Computed values

crystal & space group & case & functional & remark & result \\
\hline
In4Bi2Se9 & P-1, triclinic & - & rev-vdW-DF2 & - & formation energy -0.4 eV/atom \\
HgZrF6 & P-31c, trigonal & - & r2SCAN & doubtful & hole mass (harmonic mean over directions) 2.156 m_e \\
Sc3GaAlSb5 & Imm2 & - & r2SCAN & - & density 4.196 g/cm³; mean distance to the nearest neighbour 2.756 Å; lattice constant a 4.465 Å; lattice constant b 4.466 Å; lattice constant c 33.35 Å; mean distance from the Sc site to its 4 nearest neighbours 2.847 Å \\
LiVSe2 & R3m & +1.5% biaxial strain in the (0001) plane & mBJ & - & mean electron effective mass 0.92 m_e \\
TaOsAgO6 & P312 & -2% biaxial strain in the (0001) plane & PET-OMat-S (machine-learned potential) & - & energy relative to the unstrained cell 7.633 meV/atom; mean in-plane stress, positive in tension -4.594 GPa \\
In3GaP2As2 & Cmm2, orthorhombic & - & PET-OMat-S (machine-learned potential) & - & volume 27 Å³/atom \\
beta-MnO2 & P42/mnm & +0.75% biaxial strain in the (001) plane & HSE06 & - & strain normal to the (001) plane -0.449 % \\
ScNi2Ga7 & I4/mmm, tetragonal & on the lattice of ScPt2Ga7 & r2SCAN & - & density of states within about 0.2 eV of the Fermi level 0.291 states/eV per atom \\